Simulation summary

Task: estimate the ωB97M-V/SMD//B3LYP-D4 with no outer waters result for aqueous [MoO3(HPO4)]²⁻ (tetrahedral, singlet, ligand bound by 1 phosphoryl O, protonated at phosphoryl O; ligand, in any protonation state: phosphate).
Answer: Wiberg bond order between Mo and the ligand's phosphoryl O 0.64, smallest Wiberg bond order between Mo and an oxo ligand 1.50 and max WBI(Mo–O_oxo) 1.51